* scandium indium aluminum nitride ScIn2AlN4 in P3m1, neutral missing Al atom (VAl), calculated in a cell of 32 atoms: r2SCAN mean outward displacement of first-shell atoms from the defect site 0.328 Å, maximum host-atom displacement 0.362 Å
* lead cadmium sulfide PbCd3S4 in Cm, (010) surface plane, slab thickness = 10.5 Å: HISS+SOC calculated minimum direct band gap 2.610 eV
* ordered Fe3Ge0.5Si0.5 in P4/mmm, neutral missing Fe atom (VFe) (next to 8 Fe, 2 Ge and 2 Si), calculated in a cell of 32 atoms: N12 electronic density of states near the Fermi level (within about 0.4 eV) 0.950 states/eV per atom, spin polarization near E_F -53.23 %, net magnetic moment of the simulation cell (spin only) 47.69 Bohr magnetons, maximum spin magnetic moment on a single atom 2.170 Bohr magnetons
* W2Ir3Co3 in P-6m2: PBEsol formation energy per atom -0.23 eV per atom
* potassium lithium hafnium selenide K2Li2HfSe4 in C2/m: PBEsol formation energy per atom -1.31 eV per atom
* thallium indium fluoride TlInF3 in I4/mmm, (100) surface plane, slab thickness = 6.5 Å: r2SCAN conduction band minimum below the vacuum level 3.19 eV
* Ta4Ir5 intermetallic in I4/mmm, substitutional Ag impurity at the Ir site (AgIr) (next to 6 Ir and 6 Ta), substituted fraction x = 1/15: HSE06 energy of substitution 3.02 eV
* Ba2AgCuTe2F2 in P-4m2, neutral missing Te atom (VTe), 32-atom cell, μ_i = μ_i(pure element): HSE06 (remark: doubtful: it includes the strain energy of another functional's geometry) formation energy 2.24 eV
* V9W4 intermetallic in R-3m, neutral missing vanadium atom (Va_V) (6-fold site), vanadium-rich, 52 atoms/cell: HSE06 (remark: doubtful: it includes the strain energy of another functional's geometry) formation energy 2.88 eV
* Pd5PtGe3 in Amm2: PBEsol electronic density of states near the Fermi level (within about 0.4 eV) 0.233 states/eV per atom, polycrystalline shear modulus in the Voigt-Reuss-Hill approximation 47.12 GPa, Hill-averaged Young's modulus 130.4 GPa, highest zone-center phonon frequency of the computed cell 243.0 cm^-1, mixing enthalpy with respect to P-62m Pt2Ge and P-62m Pd2Ge -15.14 meV atom⁻¹, ν_H 0.383
* Zn3SSe2 in Cc: PBEsol mean atomic volume 21.2 Å³ per atom
* Rh2PdZn3 intermetallic in P4/mmm: LDA electronic density of states near the Fermi level (within about 0.2 eV) 0.429 states/eV per atom
* Ag4Al5 in I4/mmm, (100) surface, 17.1 Å film: r2SCAN E_vac − E_F 4.24 eV
* Cu4In2Al2S6TeSe in P1: LDA (remark: doubtful: it includes the strain energy of another functional's geometry) mixing enthalpy with respect to P1 Cu2InAlS3Se and P1 Cu2InAlS3Te 2.584 meV atom⁻¹
* yttrium copper arsenide Y2CuAs2 in P63/mmc, (11-20) surface plane, slab thickness = 8.1 Å: PBEsol calculated E_g 0.00 eV
* PtAuBi2 intermetallic in R-3m, (11-20) surface plane, slab thickness = 8.0 Å: PET-OMAD-S (machine-learned potential) surface formation energy 0.62 J m-2